Simulation summary

transition-state theory on r²SCAN+rVV10 gives the reaction MoO2Br2 → MoO2Br* + Br* at a full inhibitor layer of acetylacetone (enol) (bound by Hacac → C5H7O2* + ½ H2; 3.4 per nm²) on clean TiN(100) (1.78 nm² cell, gas at 10 Pa) (remark: not checked against measurements; from a constrained structure, not a true saddle; its electronic state is in doubt; with estimated vibrations) a decadic logarithm of the reverse reaction rate constant, k in s⁻¹, at 400 °C of 7.9.
transition-state theory on r²SCAN+rVV10 predicts that the reaction CCTBA → C12H9Co2O6* + H* (by C-H scission; CCTBA = dicobalt hexacarbonyl tert-butylacetylene) on clean (0001) facet of Ru (1.01 nm² cell, gas at 10 Pa) (remark: this method missed its lab check on sticking probabilities) has a decadic logarithm of the reverse reaction rate constant, k in s⁻¹, at 250 °C of 5.4 and a lg of the reactive collision probability at the surface at 250 °C of 0.0.
transition-state theory on rev-vdW-DF2//r²SCAN+rVV10 predicts that the reaction MoF6 → MoF5* + F* at a full inhibitor layer of bis(dimethylamino)dimethylsilane (bound by SiMe2(NMe2)2 + H* → SiC4H12N* + C2H7N; 1.8 per nm²) on amorphous Al2O3 with 7.2 OH per nm² (1.11 nm² cell, gas at 10 Pa) (remark: not checked against measurements; from a constrained structure, not a true saddle; in the adsorbed product the ligand only bridges to the surface; one patch of a glass that a learned potential made; other bonds change too; the slab has a lower form; the top may be a constrained point on the way into the layer; with estimated vibrations) has a decadic logarithm of the reverse reaction rate constant, k in s⁻¹, at 400 °C of 0.3.
transition-state theory on ωB97M-V//r²SCAN+rVV10 gives the reaction [C4H10O3P]H* + Hf(OtBu)4 → [C4H10O3P]Hf(OtBu)3* + tBuOH (Hf(OtBu)4 = tetrakis(tert-butoxo)hafnium) at a full inhibitor layer of butylphosphonic acid (bound by BuPO3H2 + OH* → PC4H10O3* + H2O; 3.3 per nm²) on a-HfO2 with a surface OH coverage of 6.7 per nm² (1.19 nm² cell, gas at 10 Pa) (remark: not checked against measurements; one patch of a glass that a learned potential made; with estimated vibrations) a decadic logarithm of the reverse reaction rate constant, k in s⁻¹, at 250 °C of 8.7, an Arrhenius activation energy for product desorption into the gas phase at 250 °C of 0.50 eV, a log10 of the rate coefficient for desorption of the gaseous product in s⁻¹ at 250 °C of 11.0 and a lg of the reactive collision probability at the surface at 250 °C of -12.2.
transition-state theory on rev-vdW-DF2//r²SCAN+rVV10 predicts that the reaction [C4H9S]* + MoCl5 → Cl* + [C4H9S]MoCl4 at a full inhibitor layer of butanethiol (bound by BuSH → C4H9S* + H*; 5.1 per nm²) on bare TiSi2(001) in the C54 phase (1.57 nm² cell, gas at 10 Pa) (remark: not checked against measurements; each molecule is taken to wait as the bound ion; from a constrained structure, not a true saddle; other bonds change too; the slab has a lower form; with estimated vibrations) has a decadic logarithm of the reverse reaction rate constant, k in s⁻¹, at 400 °C of 0.0 and a lg of the reactive collision probability at the surface at 400 °C of -9.7.
transition-state theory on rev-vdW-DF2//r²SCAN+rVV10 gives the reaction HfCl4 → HfCl3* + Cl* at a full inhibitor layer of methanethiol (bound by MeSH → CH3S* + ½ H2; 8.1 per nm²), less one molecule per cell, on clean (110) facet of W (1.48 nm² cell, gas at 10 Pa) (remark: not checked against measurements; a higher saddle may lie on the way; a lower path may exist; a product has no bond to the surface, and might desorb; an unconfirmed saddle; other bonds change too; the inhibitors move aside, over an unknown barrier; the reference layer relaxed to a lower form; with estimated vibrations) a decadic logarithm of the reverse reaction rate constant, k in s⁻¹, at 250 °C of 11.6.
transition-state theory on rev-vdW-DF2//r²SCAN+rVV10 gives the reaction O-H* + MoF6 → O-MoF5* + HF on amorphous Si2N2O functionalized with NH2 at 1.7/nm², OH at 3.4/nm² and NH at 3.4/nm² (1.18 nm² cell, gas at 10 Pa) (remark: this method missed its lab check on sticking probabilities; its edge-sharing tetrahedra may be unusually reactive; one patch of a glass that a learned potential made; the slab has a lower form) a decadic logarithm of the reverse reaction rate constant, k in s⁻¹, at 250 °C of 3.8 and a lg of the reactive collision probability at the surface at 250 °C of -3.3.
transition-state theory on optB88-vdW//r²SCAN+rVV10 gives the reaction Ru(dmpd)2 → C14H21Ru* + H* (by C-H scission; Ru(dmpd)2 = bis(2,4-dimethylpentadienyl)ruthenium) on clean (110) facet of Mo (1.12 nm² cell, gas at 10 Pa) (remark: r2SCAN+rVV10 missed its lab check on sticking probabilities) a decadic logarithm of the reverse reaction rate constant, k in s⁻¹, at 250 °C of -2.3 and a lg of the reactive collision probability at the surface at 250 °C of 0.0.
transition-state theory on rev-vdW-DF2//r²SCAN+rVV10 predicts that the reaction N-H* + SiPh(OMe)3 → N-SiPh(OMe)2* + MeOH (SiPh(OMe)3 = trimethoxy(phenyl)silane) on amorphous Si3N4 with 4.3 NH2 and 4.3 NH per nm² (1.16 nm² cell, gas at 10 Pa) (remark: this method missed its lab check on sticking probabilities; its edge-sharing tetrahedra may be unusually reactive; one patch of a glass that a learned potential made; the slab has a lower form) has a decadic logarithm of the reverse reaction rate constant, k in s⁻¹, at 250 °C of 4.2 and a lg of the reactive collision probability at the surface at 250 °C of -11.4.
transition-state theory on r²SCAN+rVV10 gives the reaction HfCp(NMe2)3 → C11H22HfN3* + H* (by C-H scission; HfCp(NMe2)3 = (cyclopentadienyl)tris(dimethylamido)hafnium) at a full inhibitor layer of acetylacetone (enol) (bound by Hacac → C5H7O2* + ½ H2; 2.7 per nm²) on clean (111) facet of Cu (1.48 nm² cell, gas at 10 Pa) (remark: not checked against measurements; a product has no bond to the surface, and might desorb; the inhibitors move aside, over an unknown barrier; with estimated vibrations) a decadic logarithm of the reverse reaction rate constant, k in s⁻¹, at 250 °C of 10.1.
transition-state theory on HSE06-D3(BJ)//r²SCAN+rVV10 gives the reaction O-H* + HfI4 → O-HfI3* + HI on a-SiO2 with a surface OH coverage of 4.1 per nm² (1.45 nm² cell, gas at 10 Pa) (remark: r2SCAN+rVV10 missed its lab check on sticking probabilities; one patch of a glass that a learned potential made; the slab has a lower form) a decadic logarithm of the reverse reaction rate constant, k in s⁻¹, at 250 °C of 11.2 and a lg of the reactive collision probability at the surface at 250 °C of 0.0.
transition-state theory on HSE06-D3(BJ)//r²SCAN+rVV10 gives the reaction [C6H6N]* + HfCl4 → Cl* + [C6H6N]HfCl3 at a full inhibitor layer of aniline (bound by aniline + OH* → C6H6N* + H2O; 4.2 per nm²) on Cu2O(100) model of the Cu native oxide, with 5.6 bridging OH sites per nm² (1.43 nm² cell, gas at 10 Pa) (remark: not checked against measurements; from a constrained structure, not a true saddle; in the adsorbed product the ligand only bridges to the surface; with estimated vibrations) a decadic logarithm of the reverse reaction rate constant, k in s⁻¹, at 250 °C of 7.5.